DFT results

## Ge<sub>2</sub>Sn<sub>3</sub>ZnO<sub>6</sub> (space group P4mm, tetragonal)
r2SCAN-L results
theoretical smallest direct gap: 1.273 eV

## C<sub>10</sub>H<sub>10</sub>Cl<sub>2</sub>CdN<sub>6</sub>O<sub>2</sub> (space group P-1, triclinic), at a pressure of 1 GPa
PET-OMat-S+D3(BJ) (machine-learned potential) results
remark: without LO-TO splitting
highest zone-center phonon: 3414 cm⁻¹